Simulation summary

Formula  Symmetry  System  Method  Remark  Result
intermetallic Co3Ga2Al2 (0001)  R-3m  film 12.8 angstroms in thickness  LDA  -  density of electronic states g(E) within roughly 0.2 eV on either side of the Fermi level 0.728 states/eV per atom
hafnium zirconium nitride (Hf2ZrN2)  R3m  (11-20) surface plane, film 6.4 angstroms in thickness  r²SCAN  -  density of electronic states g(E) within roughly 0.2 eV on either side of the Fermi level 0.721 states/eV per atom
intermetallic Ni2AgSn4 (10-11)  R-3m  film 10.9 angstroms in thickness  BEEF-vdW  -  density of electronic states g(E) within roughly 0.2 eV on either side of the Fermi level 0.419 states/eV per atom
intermetallic TiPdNiSn (110)  F-43m  film 11.0 angstroms in thickness  HSE06  -  density of electronic states g(E) within roughly 0.2 eV on either side of the Fermi level 0.518 states/eV per atom
nickel aluminum germanide (NiAlGe)  F-43m  -  HSEsol  -  density of electronic states g(E) within roughly 0.2 eV on either side of the Fermi level 0.270 states/eV per atom; Fermi velocity averaged over the Fermi surface 11.20 10⁵ m/s
intermetallic SrMg2Ag2Sn2 (10-10)  R-3m  film 4.1 angstroms in thickness  r²SCAN  doubtful  density of electronic states g(E) within roughly 0.2 eV on either side of the Fermi level 0.352 states/eV per atom
ruthenium cobalt gallium germanide (RuCoGaGe)  F-43m  (110) surface plane, film 6.2 angstroms in thickness  r²SCAN  -  density of electronic states g(E) within roughly 0.2 eV on either side of the Fermi level 0.664 states/eV per atom
intermetallic CaAu2GaAl (100)  I-4m2  film 8.3 angstroms in thickness  r²SCAN  -  density of electronic states g(E) within roughly 0.2 eV on either side of the Fermi level 0.538 states/eV per atom
Ca2Bi3  C2/m  (110) surface, 12.0 Å film  r²SCAN  -  density of electronic states g(E) within roughly 0.2 eV on either side of the Fermi level 0.457 states/eV per atom
Pd2Au8Ag  -  (110) film, about 8 Å thick (on the ordered crystal's own axes), with Cu for the outermost Au  GGA-PBEsol  -  density of electronic states g(E) within roughly 0.2 eV on either side of the Fermi level 0.342 states/eV per atom
full-Heusler MgPd2Sb (110)  -  film 6.8 angstroms in thickness  GGA-PBEsol  -  density of electronic states g(E) within roughly 0.2 eV on either side of the Fermi level 0.542 states/eV per atom
intermetallic Sr4ZnIn3 (110)  P4/mmm  film 11.1 angstroms in thickness  HSE06  doubtful  density of electronic states g(E) within roughly 0.2 eV on either side of the Fermi level 0.442 states/eV per atom
hafnium tantalum silicide (HfTaSi)  I4/mmm  (001) surface plane, film 21.7 angstroms in thickness  HSEsol  -  density of electronic states g(E) within roughly 0.2 eV on either side of the Fermi level 0.398 states/eV per atom
TiNb4C4  I4/m  (001) surface, 4.4 Å film  HSE12s  -  density of electronic states g(E) within roughly 0.2 eV on either side of the Fermi level 0.344 states/eV per atom
intermetallic YScRhPt (110)  P4mm  film 4.7 angstroms in thickness  LDA  doubtful  density of electronic states g(E) within roughly 0.2 eV on either side of the Fermi level 0.693 states/eV per atom
Ni2CuIn2  -  (11-20) film, about 8 Å thick (on the ordered crystal's own axes), with Sn for the outermost In  HSE06  -  density of electronic states g(E) within roughly 0.2 eV on either side of the Fermi level 0.452 states/eV per atom